- gaseous Li(MeCp): PBE0-D3(BJ) shortest Li-C distance (centre to ligand) 2.076 Å, longest Li-C distance (centre to ligand) 2.100 Å, intrinsic atomic orbital charge on the central Li 0.93 e, Bader charge on the central Li 0.87 e